{"compound": "hydroxylated monoclinic ZrO2(-111), with 2.3 terminal OH, 2.3 bridging OH and 2.3 H2O per nm²", "system": "etch step *Zr + *OH + HCl(g) → *Zr-Cl + H2O(g) (HCl turning OH into H2O), 1.33 nm² cell", "method": "r²SCAN+rVV10", "remark": "not checked against measurements", "reaction energy ΔEr (free reactants → free products) [eV]": -0.42, "energy of the separated products relative to the separated reactants for the best site found [eV]": -0.49, "energy of the adsorbed products relative to the separated reactants [eV]": -1.61, "desorption energy E_des of the volatile product [eV]": 1.19}
{"compound": "pseudomorphic Au on W(100)", "system": "2 monolayers", "method": "r²SCAN+rVV10", "remark": "the slab's magnetism may be an artefact", "work function Φ [eV]": 4.81, "minimum first-layer–substrate W distance [Å]": 2.84, "QTAIM (Bader) charge per atom of the first layer [e]": -0.41, "layer-resolved Hirshfeld spin moment per atom of the top layer, absolute value [Bohr magnetons]": 0.00, "top-layer d-band center, εd − EF [eV]": -3.63}
{"compound": "glassy InGaZnO4", "system": "Ga atom (bonded to 5 O; to 6 O without the defect; 2.54 Å from the defect) at an O vacancy (charge 0; the missing O was bonded to 1 In, 2 Ga and 1 Zn; nearest metals In at 1.6 Å, Zn at 2.0 Å, Ga at 2.3 Å, Ga at 2.5 Å and Ga at 2.8 Å)", "method": "LAK on r²SCAN geometries", "remark": "such values missed their lab check; a learned potential made the glass", "⁷¹Ga quadrupole coupling constant (C_Q) [MHz]": -17.5}
{"compound": "surface reaction CHCHC_ads → C2H2_ads + C_ads at the Ni/Si-terminated (111) surface of NiSi", "method": "rev-vdW-DF2", "remark": "not checked against measurements; the surface itself rearranges", "energy change of the surface reaction, each species adsorbed on its own [eV]": 0.27}